* LuRu₂RhB₂ (Cmmm): PET-OMat-S (machine-learned potential) formation energy -0.56 eV atom⁻¹
* KNa₅H₄F₂ (Cmmm): AM05 (remark: doubtful: it includes the strain energy of another functional's geometry) formation energy -0.95 eV atom⁻¹
* Ba₃ZrSn₂O₉ (P3̄m1): LDA (remark: doubtful: it includes the strain energy of another functional's geometry) formation energy -2.96 eV atom⁻¹
* TaMo3 (Fm-3m): rev-vdW-DF2 formation energy -0.12 eV atom⁻¹
* Zr₃As₄ (I4̄3d): PET-OMat-S (machine-learned potential) formation energy -0.90 eV atom⁻¹
* Al₃Ni₂ (Immm): LDA (remark: doubtful: it includes the strain energy of another functional's geometry) formation energy -0.38 eV atom⁻¹; vs expt.: Al3Ni2 (δ, P-3m1): formation enthalpy -283 kJ/mol, or -0.586 eV/atom (298 K)
* InZnGaAl₂ (I4mm): PET-OMAD-S (machine-learned potential) formation energy 0.05 eV atom⁻¹
* TaNb₂W₃ (Amm2): PBEsol formation energy -0.08 eV atom⁻¹
* Ga₄Ge₄TeS₃ (Pm): r2SCAN+rVV10 formation energy -0.44 eV atom⁻¹
* CoCuAu₈ (Cmmm): PET-OMat-S (machine-learned potential) (remark: not the ground state; doubtful: it relaxed to a cell whose proportions differ from the given one's by over 8%) formation energy 0.05 eV atom⁻¹
* BaCdAu₂Ga (I4̄m2): r²SCAN formation energy -0.56 eV atom⁻¹
* HgCd3Se2Te2 (Cmm2): PBEsol formation energy -0.38 eV atom⁻¹
* InGaSb2 (P3m1): PBEsol formation energy -0.07 eV atom⁻¹
* RbCdP (P6̄m2): LDA formation energy -0.38 eV atom⁻¹
* Ti₂IrCo₅ (Amm2): r²SCAN formation energy -0.17 eV atom⁻¹
* Ca₄Ru (Pm3̄m): PBEsol formation energy 0.19 eV atom⁻¹